Computed values

compound	symmetry	system	method	remark	result
KNaO	F-43m	-	MACE-MPA-0 (machine-learned potential)	without LO-TO splitting	top zone-centre optical mode 229 cm^-1
Ti4CN	#119	-1% strain applied along the [100] axis	PBEsol	-	DOS near EF (about ±0.2 eV) 0.517 states/eV per atom; strain energy Es 1.732 meV/atom; uniaxial stress (tension positive) -3.991 GPa